Calculated properties

Calculations on an O atom (neighbours Ga at 1.82 Å (which has 4 O), Zn at 1.95 Å (4 O), In at 2.10 Å (6 O); 3.83 Å from the defect) at an O vacancy holding one H (charge -1; as H on metal; the missing O was bonded to 1 In and 2 Ga; nearest metals Ga at 1.8 Å, In at 2.4 Å, Ga at 2.8 Å, In at 3.4 Å and Ga at 3.5 Å) in a-InGaZnO (In:Ga:Zn = 3:2:1) with r2SCAN ΔSCF (remark: not checked against measurements; a learned potential made the glass; it may ionize in a larger cell; metals trap two of the electrons, and in HSE06 such forms are almost never as stable as charge +1; without the cell's charged background, about 0.2 eV higher per unit of positive charge) yield a core-level O 1s binding-energy shift (relative to its element's mean in the defect-free film) of 0.08 eV. With r2SCAN ΔSCF on r2SCAN+rVV10 geometries, we obtain for an O atom (bonded to W, and to Rh of the surface) of intact adsorbed WOCl4 on bare Rh(111) (coverage 1.01 per nm²) (remark: not checked against measurements; partly dissociated, with a bond stretched by over 18%; at best metastable, as a reacted form is lower) a core-level O 1s binding-energy shift (relative to O bonded to W in gaseous WOCl4, after adding the adsorbate-free surface's work function) of -3.18 eV, an initial-state part of the O 1s shift (relative to O bonded to W in gaseous WOCl4, after adding the adsorbate-free surface's work function) of -0.47 eV and a final-state (screening) part of the O 1s shift (relative to O bonded to W in gaseous WOCl4, after adding the adsorbate-free surface's work function) of -2.71 eV. With LAK ΔSCF on r2SCAN geometries, we obtain for the O atom (of those within 4 Å) whose 1s level changes most at interstitial H (charge -1) in a-InGaZnO (In:Ga:Zn = 2:1:3) (remark: not checked against measurements; a learned potential made the glass; without the cell's charged background, about 0.2 eV higher per unit of positive charge; some sites aren't minima in HSE06; some sites include a lasting rearrangement of the glass; most sites probably have a lower form) a core-level O 1s binding-energy shift (relative to its element's mean in the defect-free film, mean over 28 sites) of -0.32 eV, a core-level O 1s binding-energy shift (relative to its element's mean in the defect-free film, lowest of 28 sites) of -0.97 eV, a core-level O 1s binding-energy shift (relative to its element's mean in the defect-free film, highest of 28 sites) of 0.46 eV, a core-level O 1s binding-energy shift (relative to its element's mean in the defect-free film, mean over the 3 sites where it's bonded to 1 Ga and 3 Zn) of -0.21 eV, a core-level O 1s binding-energy shift (relative to its element's mean in the defect-free film, mean over the 3 sites where it's bonded to 2 In and 1 Ga) of -0.64 eV and a core-level O 1s binding-energy shift (relative to its element's mean in the defect-free film, mean over the 3 sites where it's bonded to 2 In and 1 Zn) of -0.64 eV. Calculations on an O atom (in Br2HOSn; bonded to H and Sn, and to Ga of the surface) of the adsorbed product of the step O-SnBr3* + H2O → O-SnBr2(OH)* + HBr (earlier: SnBr4 binds at O-H and loses Br as HBr) on amorphous InGaZnO4 surface with OH at an areal density of 6.9 nm⁻² (surface coverage 0.86 nm⁻²) with PBEsol ΔSCF on r2SCAN+rVV10 geometries (remark: not checked against measurements; one small patch, and a learned potential made the glass; the surface is metastable, as it has a lower form; the product may have lower forms) yield a core-level O 1s binding-energy shift (relative to O bonded to 2 H in gaseous H2O) of -2.98 eV.